Task: estimate the r²SCAN result for Co substituting for Ru at the metastable form of the coincidence interface of RuAl(110) with O-terminated α-quartz SiO2(0001) (most stable site, one solute atom per 1.26 nm², matched at 10:6 surface cells, rotated by 0°, SiO2 strained by 1.1% and -1%) (remark: an idealized interface, with no sites tried inside the SiO2; the partner has distorted; the clean interface may be only metastable; the host has moments that may be an artifact; the interface was relaxed in a higher electronic state).
Answer: V_Vor(Co solute) 16.4 Å3